Q: What does r²SCAN+rVV10 give for RbCuAmS3 (space group Cmcm)?
A: The energy of formation is -1.4 eV/atom.

Q: What does r²SCAN+rVV10 give for C11H11N3O2 (space group P-1)?
A: The energy of formation is 0.0 eV/atom.

Task: estimate the r²SCAN+rVV10 result for C13H7Cl3O3 (space group P-1).
Answer: energy of formation -0.2 eV/atom

Task: estimate the r2SCAN result for the Ti-Cu-Al compound TiCu3Al (space group Cmcm).
Answer: energy of formation -0.3 eV/atom

Task: estimate the r2SCAN result for LaMg9Ag3 (space group C2/m).
Answer: energy of formation -0.2 eV/atom

Task: estimate the r²SCAN+U+rVV10 result for Tl3Cd2MnCl9 (space group P-3m1).
Answer: energy of formation -1.3 eV/atom

Task: estimate the r2SCAN result for NiAl2Si2 (nickel aluminum silicide) (space group Immm).
Answer: energy of formation -0.2 eV/atom

Q: What does r2SCAN give for La3MgAl2 (space group P-3m1)?
A: The energy of formation is -0.3 eV/atom.

Task: estimate the r²SCAN+rVV10 result for Ac3AuSiS7 (space group P63).
Answer: energy of formation -1.9 eV/atom

Task: estimate the r2SCAN result for Mg3In11 (space group Immm).
Answer: energy of formation 0.0 eV/atom

Q: What does r2SCAN give for FrAm2Ta3O10 (francium americium tantalum oxide) (space group P4/mmm)?
A: The energy of formation is -3.1 eV/atom.

Q: What does r2SCAN give for the Ti-Pd-Au compound Ti2Pd6Au (space group C2/m)?
A: The energy of formation is -0.5 eV/atom.

Q: What does r2SCAN give for Sr3RhTi2O9 (strontium rhodium titanium oxide) (space group P4/mmm)?
A: The energy of formation is -2.9 eV/atom.

Task: estimate the r2SCAN result for Fe2Rh4ZnAl (space group P4/mmm).
Answer: energy of formation -0.6 eV/atom

Q: What does r²SCAN+rVV10 give for BaTaP (space group P4/nmm)?
A: The energy of formation is -0.9 eV/atom.

Task: estimate the r²SCAN+rVV10 result for Na2TbAcSe4 (space group P2/m).
Answer: energy of formation -2.0 eV/atom

Q: What does r2SCAN give for Cu3PO4 (cuprous phosphate) (space group I-42m)?
A: The energy of formation is -1.2 eV/atom.

Q: What does r2SCAN give for the Cr-Be compound CrBe12 (space group I4/mmm)?
A: The energy of formation is -0.1 eV/atom.

Task: estimate the r²SCAN+rVV10 result for C10H8Cl3N3OS (space group P-1).
Answer: energy of formation -0.1 eV/atom

Task: estimate the r2SCAN result for the La-Rh-Ga compound La2RhGa3 (space group Cm).
Answer: energy of formation -0.8 eV/atom

Task: estimate the r2SCAN result for the Sc-Pt-Ga compound Sc2Pt5Ga (space group Pbam).
Answer: energy of formation -1.1 eV/atom

Q: What does r2SCAN give for Er3ONS2 (space group C2/m)?
A: The energy of formation is -2.7 eV/atom.

Q: What does r²SCAN+U give for KNiAsO4·H2O (space group Pmn21)?
A: The energy of formation is -1.5 eV/atom.

Task: estimate the r2SCAN result for Sc3Pd2 (space group P4/mbm).
Answer: energy of formation -0.7 eV/atom